{"formula": "In9 Ir2 Sr1", "sg": "P6/mmm, hexagonal", "xc": "GGA-PBEsol", "electronic DOS in a window of about ±0.4 eV centered on the Fermi energy [states/eV per atom]": 0.298}